Crystal & Symmetry & Theory & Density of states at the Fermi energy [per eV per atom] \\
\hline
tetragonal Si2 Ta1 & I4/mmm & r2SCAN & 0.26 \\
rhombohedral Ag3 Mg3 Sc2 & R3m & r2SCAN & 0.67 \\